{"formula": "a Si dangling bond (backed by two C and one N) near the interface of nitrided SiO2 on 4H-SiC(11-20)", "case": "0.6 Å into the 4H-SiC from interface 1, total charge 0, reaction: Si• + H2 → Si-H + H", "xc": "LC-ωPBE", "remark": "one path at one site in one model; the same calculation in HSE06 missed its lab check", "activation barrier in the forward direction [eV]": 0.53, "reverse activation energy [eV]": 0.09, "reaction energy (negative = exothermic) [eV]": 0.44}
{"formula": "dangling bond on a Ge atom bound to three Si atoms in the vicinity of the unstrained Si0.75Ge0.25(001)–SiO2 interface", "case": "0.5 Å into the Si0.75Ge0.25 from interface 2, total charge +1, reaction: Ge-H + H on an anion → bare Ge + H2", "xc": "r2SCAN", "remark": "one path at one site in one model; the same calculation in HSE06 missed its lab check", "activation barrier in the forward direction [eV]": 0.33, "reverse activation energy [eV]": 0.24, "reaction energy (negative = exothermic) [eV]": 0.09}
{"formula": "near-interface Si dangling-bond defect backed by one Si and two O in SiO2 on Si(001) (model 2)", "case": "0.9 Å into the amorphous SiO2 from interface 1, total charge 0, reaction: Si-H + H′2 → Si-H′ + HH′", "xc": "HISS", "remark": "one path at one site in one model; the same calculation in HSE06 missed its lab check", "activation barrier in the forward direction [eV]": 2.45, "reverse activation energy [eV]": 2.54, "reaction energy (negative = exothermic) [eV]": -0.10}
{"formula": "regular O site near the interface between amorphous InGaZnO4 and amorphous SiO2 on top of it, model 2", "case": "3.2 Å into the amorphous InGaZnO4 from interface 1, total charge +1, reaction: O-H → H on another O, sought towards the channel's middle", "xc": "HSE06", "remark": "one path at one site in one model; not checked against measurements", "activation barrier in the forward direction [eV]": 0.39, "reverse activation energy [eV]": 1.08, "reaction energy (negative = exothermic) [eV]": -0.69}